DFT results

compound & theory & remark & elevation of the silicon atom above the sheet's outer plane of atoms with charge +1 [angstrom] & Bader charge of the Si atom in charge state +1 [e] & N_↑ − N_↓ (q = 0) [μB] & distance from Si to the nearest Se atom, charge state q = 0 [angstrom] & Bader charge of the Si atom in charge state 0 [e] & N_↑ − N_↓ (q = -1) [μB] \\
\hline
an adatom of Si on free-standing monolayer InSe & hybrid DFT (HSE06) & the same atoms are lower as another defect; such sites, shapes and spins missed their lab check & 1.61 & 0.60 & 0.0 & 2.34 & 0.59 & 1 \\